Simulation summary

With r2SCAN + T-matrix and Boltzmann transport, we obtain for a Zr-on-In substitution in bixbyite In2O3 (In site with C2 symmetry, charge state +1, free-carrier scattering neglected, defect concentration 1 × 10²⁰ cm⁻³) (remark: this method missed its lab check on dopants that give free carriers; the defect's scattering is probably a little low) a reduction of the lattice thermal conductivity at 300 K of 2.4 % and an added thermal resistivity at 300 K of 1.8 m K/kW. Calculations on a Co-on-Al substitution in AlAs (q = -1, S = 3/2, without phonon–carrier scattering, n_def = 1×10²⁰ cm⁻³) with PBEsol (partly with r2SCAN force constants) + T-matrix and Boltzmann transport (remark: the same calculation in r2SCAN missed its lab check on dopants that give free carriers; the defect's scattering is probably a little low; leaves out scattering by the defect's spin or reorientation) yield a reduction of the lattice thermal conductivity at 300 K of 28 % and an added thermal resistivity at 300 K of 5.4 m K/kW. Calculations on a B-on-N substitution in AlN (orientationally averaged, 1×10²⁰ cm⁻³ defects in the +4 charge state, B displaced on relaxation into an interstitial–vacancy-like pair, without phonon–carrier scattering) with PBEsol (partly with r2SCAN force constants) + T-matrix and Boltzmann transport (remark: the same calculation in r2SCAN missed its lab check on dopants that give free carriers; the defect's scattering is probably a little low) yield a reduction of the lattice thermal conductivity at 300 K of 68 % and an added thermal resistivity at 300 K of 6.9 m K/kW. With r2SCAN + T-matrix and Boltzmann transport, we obtain for a Sc-on-Al substitution in alpha-Al2O3 (isotropic average, with 1e20 neutral defects per cm³) (remark: this method missed its lab check) a reduction of the lattice thermal conductivity at 300 K of 13 % and an added thermal resistivity at 300 K of 3.6 m K/kW. Calculations on a Pt-on-Si substitution in zincblende GeSi (ordered structure, neutral charge state, defect concentration 1×10²⁰ cm⁻³) with PBEsol (partly with r2SCAN force constants) + T-matrix and Boltzmann transport (remark: the same calculation in r2SCAN missed its lab check; may not be converged in the phonon mesh; rough, as its electronic state depends on the k-points; the real, disordered material conducts heat much less well; rough, as an atom is too loosely held to be harmonic; the force constants are rough) yield a reduction of the lattice thermal conductivity at 300 K of 84 % and an added thermal resistivity at 300 K of 49 m K/kW. Calculations on substitutional Te in diamond (C) (charge state -1, 1 unpaired electron, off-center Te, free-carrier scattering neglected, defect concentration 1×10²⁰ cm⁻³) with HSE06 (partly with r2SCAN force constants) + T-matrix and Boltzmann transport (remark: the same calculation in r2SCAN missed its lab check on dopants that give free carriers; leaves out scattering by the defect's spin or reorientation; from a small supercell, whose images affect the defect strongly) yield a reduction of the lattice thermal conductivity at 300 K of 86 % and an added thermal resistivity at 300 K of 2.4 m K/kW. Calculations on a Sb-on-Si substitution in 3C-SiC (space group F-43m) (q = +1, defect density 1×10²⁰ cm⁻³, without phonon-carrier scattering) with r2SCAN + T-matrix and Boltzmann transport (remark: this method missed its lab check on dopants that give free carriers; the defect's scattering is probably a little low; may not be converged in the phonon mesh) yield a reduction of the lattice thermal conductivity at 300 K of 59 % and an added thermal resistivity at 300 K of 2.8 m K/kW. With r2SCAN + T-matrix and Boltzmann transport, we obtain for P on Ga's site in α-Ga2O3 (space group R-3c) (charge +2, no free-carrier scattering, 1e20 defects/cm³, averaged over directions) (remark: this method missed its lab check on dopants that give free carriers; the defect's scattering is probably a little low) a reduction of the lattice thermal conductivity at 300 K of 8.4 % and an added thermal resistivity at 300 K of 5.6 m K/kW. With PBEsol (partly with r2SCAN force constants) + T-matrix and Boltzmann transport, we obtain for a Cl-on-N substitution in GaN (defect charge +2, conc. 1E20 cm-3, w/o free-carrier scattering, directional avg.) (remark: the same calculation in r2SCAN missed its lab check on dopants that give free carriers; the defect's scattering is probably a little low) a reduction of the lattice thermal conductivity at 300 K of 49 % and an added thermal resistivity at 300 K of 4.3 m K/kW. Calculations on a W interstitial in GaAs (neutral point defects, number density 1·10²⁰ cm⁻³) with r2SCAN + T-matrix and Boltzmann transport (remark: this method missed its lab check) yield a reduction of the lattice thermal conductivity at 300 K of 59 % and an added thermal resistivity at 300 K of 33 m K/kW. Calculations on a N-on-O substitution in rutile SnO2 (charge state 0, 1 unpaired electron, defect density 1e20 cm⁻³, isotropic average) with PBEsol (partly with r2SCAN force constants) + T-matrix and Boltzmann transport (remark: the same calculation in r2SCAN missed its lab check; leaves out scattering by the defect's spin or reorientation) yield a reduction of the lattice thermal conductivity at 300 K of 4.3 % and an added thermal resistivity at 300 K of 1.2 m K/kW. With HSE06 (partly with r2SCAN force constants) + T-matrix and Boltzmann transport, we obtain for a Si interstitial in zincblende BN (neutral point defects, number density 1·10²⁰ cm⁻³) (remark: the same calculation in r2SCAN missed its lab check; from a small supercell, whose images affect the defect strongly) a reduction of the lattice thermal conductivity at 300 K of 73 % and an added thermal resistivity at 300 K of 3.0 m K/kW. Calculations on a Sn-on-P substitution in GaP (q = -1, defect density 1×10²⁰ cm⁻³, without phonon-carrier scattering) with PBEsol (partly with r2SCAN force constants) + T-matrix and Boltzmann transport (remark: the same calculation in r2SCAN missed its lab check on dopants that give free carriers; the defect's scattering is probably a little low) yield a reduction of the lattice thermal conductivity at 300 K of 63 % and an added thermal resistivity at 300 K of 18 m K/kW. Calculations on an Er-on-Si substitution in beta-Si3N4 (space group P63/m) (defect charge -1, conc. 1E20 cm-3, w/o free-carrier scattering, directional avg.) with HSE06 (partly with r2SCAN force constants) + T-matrix and Boltzmann transport (remark: the same calculation in r2SCAN missed its lab check on dopants that give free carriers; the defect's scattering is probably a little low; this method makes the pure crystal's conductivity far too high; a defect's relative effect may be much too large) yield a reduction of the lattice thermal conductivity at 300 K of 76 %. With HSE06 (partly with r2SCAN force constants) + T-matrix and Boltzmann transport, we obtain for a Mo-on-B substitution in cubic BAs (q = -1, defect density 1×10²⁰ cm⁻³, without phonon-carrier scattering) (remark: the same calculation in r2SCAN missed its lab check on dopants that give free carriers; from a small supercell, whose images affect the defect strongly) a reduction of the lattice thermal conductivity at 300 K of 92 % and an added thermal resistivity at 300 K of 6.9 m K/kW. With r2SCAN + T-matrix and Boltzmann transport, we obtain for P on Ge's site in diamond-cubic Ge (space group Fd-3m) (charge +1, no free-carrier scattering, 1e20 defects/cm³) (remark: this method missed its lab check on dopants that give free carriers) a reduction of the lattice thermal conductivity at 300 K of 12 % and an added thermal resistivity at 300 K of 2.3 m K/kW. With PBEsol (partly with r2SCAN force constants) + T-matrix and Boltzmann transport, we obtain for a N-on-O substitution in monoclinic HfO2 (space group P21/c) (orientation average for 1×10²⁰ defects per cm³ of charge -1 on 3-coordinated O sites, excluding phonon scattering by free carriers) (remark: the same calculation in r2SCAN missed its lab check on dopants that give free carriers; the defect's scattering is probably a little low; the host's anharmonic force constants fit less well than usual) a reduction of the lattice thermal conductivity at 300 K of 2.8 % and an added thermal resistivity at 300 K of 2.2 m K/kW. Calculations on arsenic vacancies in InAs (q = +3, defect density 1×10²⁰ cm⁻³, without phonon-carrier scattering) with HSE06 (partly with r2SCAN force constants) + T-matrix and Boltzmann transport (remark: the same calculation in r2SCAN missed its lab check on dopants that give free carriers; the defect's scattering is probably a little low; a lower structure may have been missed; this charge state may not be the stable one) yield a reduction of the lattice thermal conductivity at 300 K of 66 % and an added thermal resistivity at 300 K of 71 m K/kW. With HSE06 (partly with r2SCAN force constants) + T-matrix and Boltzmann transport, we obtain for a F-on-P substitution in zincblende AlP (charge state +2, off-center F, free-carrier scattering neglected, defect concentration 1×10²⁰ cm⁻³) (remark: the same calculation in r2SCAN missed its lab check on dopants that give free carriers; the defect's scattering is probably a little low) a reduction of the lattice thermal conductivity at 300 K of 61 % and an added thermal resistivity at 300 K of 15 m K/kW. Calculations on a Sb-on-B substitution in zincblende BP (space group F-43m) (q = +2, defect density 1×10²⁰ cm⁻³, without phonon-carrier scattering) with HSE06 (partly with r2SCAN force constants) + T-matrix and Boltzmann transport (remark: the same calculation in r2SCAN missed its lab check on dopants that give free carriers; from a small supercell, whose images affect the defect strongly) yield a reduction of the lattice thermal conductivity at 300 K of 72 % and an added thermal resistivity at 300 K of 4.9 m K/kW. Calculations on oxygen vacancies in ZnInGaO4 (space group R3m) (orientational average, 1×10²⁰ cm⁻³ neutral defects on Ga1Zn3-coordinated oxygen sites of the ordered structure) with r2SCAN + T-matrix and Boltzmann transport (remark: this method missed its lab check; the real, disordered material conducts heat much less well; probably a little high, from the phonon mesh; a lower structure may have been missed; this charge state may not be the stable one) yield a reduction of the lattice thermal conductivity at 300 K of 23 % and an added thermal resistivity at 300 K of 12 m K/kW. Calculations on a B-on-Sb substitution in AlSb (q = -2, defect density 1×10²⁰ cm⁻³, without phonon-carrier scattering) with PBEsol (partly with r2SCAN force constants) + T-matrix and Boltzmann transport (remark: the same calculation in r2SCAN missed its lab check on dopants that give free carriers; the defect's scattering is probably a little low) yield a reduction of the lattice thermal conductivity at 300 K of 47 % and an added thermal resistivity at 300 K of 21 m K/kW. With PBEsol (partly with r2SCAN force constants) + T-matrix and Boltzmann transport, we obtain for a Ga-on-Zn substitution in ZnO (defect charge +1, conc. 1E20 cm-3, w/o free-carrier scattering, directional avg.) (remark: the same calculation in r2SCAN missed its lab check on dopants that give free carriers; the defect's scattering is probably a little low) a reduction of the lattice thermal conductivity at 300 K of 8.0 % and an added thermal resistivity at 300 K of 1.9 m K/kW.